First-principles data

At the GLLB-SC level, the (010) face of In2AlSb3 (Imm2) (slab thickness = 20.3 Å) shows a calculated band gap of 1.24 eV.